DFT results

* Zr2ON2 [C2/m], Y on Zr's site: the study of a defect (r²SCAN, against HSE06's band edges, with one trapped carrier's self-interaction removed) energy of formation of the defect with the Fermi energy at the gap centre, in the growth limit that favours it 1.22 eV
* zincblende InP, Ag interstitial: the study of a defect (r²SCAN, against HSE06's band edges) energy of formation of the defect with the Fermi energy at the gap centre, in the growth limit that favours it 1.26 eV